crystal  symmetry  case  method  result
GeSiO4  C2221  +1% biaxial strain in the (010) plane  DFT-PBEsol  energy relative to the unstrained cell 0.405 meV/atom; mean in-plane stress, positive in tension 0.436 GPa
Si2GeSn  P3m1, #156  +0.8% equibiaxial strain in (11-20)  GFN1-xTB (tight binding)  energy relative to the unstrained cell 1.020 meV/atom; mean in-plane stress, positive in tension 0.813 GPa
rutile TiO2  P4_2/mnm, #136  +4.5% uniaxial deformation along [110]  GFN1-xTB (tight binding)  energy relative to the unstrained cell 12.39 meV/atom; uniaxial stress, positive in tension 9.090 GPa
barium calcium fluoride BaCaF4  P4/mmm, #123  ε_biax = +3% in the (001) plane, all other strains zero  DFT (LDA)  energy relative to the unstrained cell 15.84 meV/atom; mean in-plane stress, positive in tension 5.133 GPa
Ag2Cu2Al intermetallic  Immm, #71  -1.2% equibiaxial strain in (100)  EAM (force field)  energy relative to the unstrained cell 2.472 meV/atom; mean in-plane stress, positive in tension -2.164 GPa
GeSi3  Cmcm, #63  +4.5% uniaxial deformation along [001]  MACE-MPA-0 (machine-learned potential)  energy relative to the unstrained cell 15.18 meV/atom; uniaxial stress, positive in tension 5.008 GPa
Ta3CN2  Pmm2, #25  -1.6% uniaxial deformation along [100]  PET-OMAD-S (machine-learned potential)  energy relative to the unstrained cell 5.347 meV/atom; uniaxial stress, positive in tension -9.489 GPa
BN  -  atomically thin sheet, uniaxially strained by +2.4% along a shortest lattice vector  DFT (LDA)  energy relative to the unstrained cell 12.56 meV/atom; uniaxial stress, positive in tension 6.466 N/m
strontium hafnium titanium oxide Sr2HfTiO6  I4/m, #87  ε_biax = +3% in the (001) plane, all other strains zero  DFT-PBEsol  energy relative to the unstrained cell 24.41 meV/atom; mean in-plane stress, positive in tension 10.03 GPa
BaPbHfZrO6  Pmmm, #47  -1.5% equibiaxial strain in (001)  PET-OMat-S (machine-learned potential)  energy relative to the unstrained cell 6.405 meV/atom; mean in-plane stress, positive in tension -4.746 GPa
β-Si3N4  P6_3/m, #176  +1% equibiaxial strain in (0001)  CHGNet 0.3.0 (machine-learned potential)  energy relative to the unstrained cell 2.746 meV/atom; mean in-plane stress, positive in tension 4.212 GPa
Co2AgCu2 intermetallic  R-3m, #166  +2.4% equibiaxial strain in (0001)  PET-OMat-S (machine-learned potential)  energy relative to the unstrained cell 12.20 meV/atom; mean in-plane stress, positive in tension 6.029 GPa
magnesium oxide MgO  P4_2/mnm, #136  +2% uniaxial deformation along [001]  SevenNet-l3i5+D3(BJ) (machine-learned potential)  energy relative to the unstrained cell 1.602 meV/atom; uniaxial stress, positive in tension 2.036 GPa
CoCu intermetallic  P-6m2, #187  +0.8% uniaxial deformation along [11-20]  MEAM (force field)  energy relative to the unstrained cell 0.428 meV/atom; uniaxial stress, positive in tension 1.467 GPa
BeZnO2  Pmn21  -2% biaxial strain in the (001) plane  optB88-vdW  energy relative to the unstrained cell 4.595 meV/atom; mean in-plane stress, positive in tension -5.913 GPa
orthorhombic TiPd martensite  -  +1.5% uniaxial deformation along [010]  PET-MAD-S 1.6 (machine-learned potential)  energy relative to the unstrained cell 2.032 meV/atom; uniaxial stress, positive in tension 2.673 GPa